Computed values

* aqueous [Bi(C6H4O7)(H2O)3]⁻, distorted pentagonal pyramidal, singlet, ligand bound by 1 alcohol O and 2 carboxyl O; ligand, in any protonation state: citrate: B3LYP-D4/C-PCM with no outer waters highest harmonic frequency 3820 cm⁻¹
* aqueous [Ca(NH2OH)(OH)(H2O)6]⁺ ion, dodecahedral, singlet, ligand bound by 1 amine N, protonated at O on N; ligand, in any protonation state: hydroxylamine: B3LYP-D4/C-PCM with no outer waters highest harmonic frequency 3852 cm⁻¹